r2SCAN+rVV10 run on TlZnInBr₄ [P2₁/m] finished: calculated lowest direct bandgap including spin-orbit interaction = 3.01 eV
r2SCAN+rVV10 run on TlSrCuCl4 [P21/m] finished: calculated lowest direct bandgap including spin-orbit interaction = 2.59 eV
r²SCAN run on ordered Sr₀.₅Ca₁.₅NI [P3m1] finished: calculated lowest direct bandgap including spin-orbit interaction = 2.65 eV
r2SCAN+rVV10 run on KAuI3 [P21/c] finished: calculated lowest direct bandgap including spin-orbit interaction = 0.40 eV
r²SCAN run on Ra2ZnMoO6 [Fm-3m] finished: calculated lowest direct bandgap including spin-orbit interaction = 2.70 eV
r²SCAN run on Ce3UN6 [R-3] finished: calculated lowest direct bandgap including spin-orbit interaction = 1.28 eV
r2SCAN+rVV10 run on Sr2ZnBi2 [Pbcm] finished: calculated lowest direct bandgap including spin-orbit interaction = 0.19 eV
r2SCAN+rVV10 run on Ba₃SrBi₆Se₁₃ [P2₁/m] finished: calculated lowest direct bandgap including spin-orbit interaction = 0.36 eV
r2SCAN+rVV10 run on TlICl₂ [P6₃/mmc] finished: calculated lowest direct bandgap including spin-orbit interaction = 2.21 eV
r2SCAN+rVV10 run on C₈H₄N₈Tl₂ [C2/c] finished: calculated lowest direct bandgap including spin-orbit interaction = 3.21 eV
r2SCAN+rVV10 run on GaSbCl6 [P21/c] finished: calculated lowest direct bandgap including spin-orbit interaction = 3.96 eV
r2SCAN+rVV10 run on Na₅TaS₄Br₂ [Amm2] finished: calculated lowest direct bandgap including spin-orbit interaction = 2.98 eV
r2SCAN+rVV10 run on Cs₅CuPoO₂ [P4/mmm] finished: calculated lowest direct bandgap including spin-orbit interaction = 0.66 eV
r2SCAN+rVV10 run on NaTl₂CaBr₅ [Cmc2₁] finished: calculated lowest direct bandgap including spin-orbit interaction = 3.29 eV
r²SCAN run on AcMoO4Br [C2/m] finished: calculated lowest direct bandgap including spin-orbit interaction = 2.82 eV
r2SCAN+rVV10 run on CaHg₃Cl₈ [Cm] finished: calculated lowest direct bandgap including spin-orbit interaction = 2.82 eV